Calculated properties

DFT-r2SCAN run on CGe4SiSn4 in P1, #1 finished: maximum first-shell C–neighbour separation r_max = 1.899 Å
r²SCAN+D3(BJ) run on C4H5F2NO2 in P21/c, #14, at 1.5 GPa finished: maximum first-shell C–neighbour separation r_max = 1.503 Å, relative volume change = -7.446 %
r²SCAN+D3(BJ) run on C2H6Se6 in P21/c, #14, at 6 GPa finished: maximum first-shell C–neighbour separation r_max = 1.425 Å, relative volume change = -27.28 %
HSE06+D3 run on C18H8N4O2 in C2/m, #12, at 1.5 GPa finished: maximum first-shell C–neighbour separation r_max = 1.476 Å, relative volume change = -7.411 %
rVV10 run on C17H15NO4 in P1, #1, biaxially strained by +1% in the (001) plane (remark: doubtful: the result may have an error that comes from the set-up or the analysis) finished: maximum first-shell C–neighbour separation r_max = 1.519 Å
DFT-r2SCAN run on C3Ge3Si4 in Cm, #8, biaxially strained by +1% in the (100) plane finished: maximum first-shell C–neighbour separation r_max = 2.073 Å, relative change in the (100) interplanar spacing = -0.646 %
rVV10 run on C10F8 in P21/c, #14, under uniaxial strain of +1.6% in the [010] direction finished: maximum first-shell C–neighbour separation r_max = 1.446 Å, average transverse strain = -0.741 %
DFT-HSE06 run on CFSr in C2/m, #12, biaxially strained by -3% in the (001) plane finished: maximum first-shell C–neighbour separation r_max = 1.246 Å, relative change in the (001) interplanar spacing = 2.744 %
DFT-r2SCAN run on CCo2 in Pnnm, #58, under uniaxial strain of +1.6% in the [001] direction finished: maximum first-shell C–neighbour separation r_max = 1.899 Å, average transverse strain = -0.510 %
r²SCAN+D3(BJ) run on C5H5Br5 in P21/c, #14, at 2 GPa finished: maximum first-shell C–neighbour separation r_max = 1.090 Å, relative volume change = -10.88 %
r²SCAN+rVV10 run on C26H18N4Ni in Cmc21, at 1.5 GPa finished: maximum first-shell C–neighbour separation r_max = 1.430 Å, relative volume change = -7.382 %
r²SCAN+D3(BJ) run on C24H12B2N4S4 in P-1, #2, at 1 GPa finished: maximum first-shell C–neighbour separation r_max = 1.432 Å, relative volume change = -6.905 %